Computed values

## LaNaO7Ta2 (space group Cmc21)
r2SCAN results
K0: 137 GPa

## LiDyOF2 (space group Cmcm)
r2SCAN results
K0: 90 GPa

## CuGe2Ni7Si2 (space group Pm)
r2SCAN results
K0: 192 GPa

## LiGdH2O (space group Pnma)
r2SCAN results
K0: 86 GPa

## Hf2GaAl (space group I41md)
r2SCAN results
K0: 127 GPa

## GaMoO4 (space group C2/m)
r2SCAN results
K0: 140 GPa

## NaPd6Zr (space group P4/mmm)
r2SCAN results
K0: 133 GPa

## BaNb2O3 (space group I4/mmm)
r2SCAN results
K0: 145 GPa

## F6NiZn (space group R-3)
r2SCAN+rVV10 results
K0: 57 GPa

## Al12Mo12NO35 (space group Cm)
r2SCAN+U results
K0: 136 GPa

## AuPdTl3 (space group P3m1)
r2SCAN+rVV10 results
K0: 65 GPa

## F2La2P (space group P-3m1)
r2SCAN results
K0: 86 GPa